Within PBEsol, Si: silicon with 1 C and 1 P added, and 3 Si removed, in charge state +1, structure 537e80 is found to have a total energy change from the initial state of -0.43 eV.